Task: estimate the r²SCAN+rVV10 result for cesium silver antimony bromide double perovskite (Fm3̄m).
Answer: ⟨q_Bader⟩(Cs) 0.87 e, ⟨q_Bader⟩(Ag) 0.55 e, ⟨q_Bader⟩(Sb) 1.39 e and ⟨q_Bader⟩(Br) -0.61 e

Q: What does r2SCAN give for OsKTeO₆ (P312)?
A: The ab-plane hole mass is 3.1 m_0.

Task: estimate the r2SCAN result for K3Li2CuF8 (P-3m1).
Answer: electron DOS mass mde 18 m_0, 300 K effective density of conduction-band states NC 1.9e+21 cm⁻³, spacing of the two lowest conduction bands in the spin channel of the CBM 0.00 eV, hole effective mass 20 m_0, mdh* 18 m_0 and effective density of states at the valence band edge at 300 K 2e+21 cm⁻³

Task: estimate the r²SCAN shifted to the HSE06 gap result for Cu(HSeO₃)₂ (copper(II) hydrogen selenite) (P2₁/c).
Answer: photon energy at which the direct absorption coefficient reaches 1 μm⁻¹ 4.34 eV, calculated absorption threshold measured from the band-gap energy 0.05 eV, photon energy at which the direct absorption coefficient reaches 10 μm⁻¹ 4.34 eV, direct optical absorption coefficient α at λ = 589 nm 0.00 per μm and maximum theoretical PV efficiency for a 0.5-micrometer-thick absorber (direct absorption only) 0.0 %